First-principles data

## Fe5Ge2 (C2/m)
r2SCAN+rVV10 results
growth of the moments for 1% more volume: 0.69 %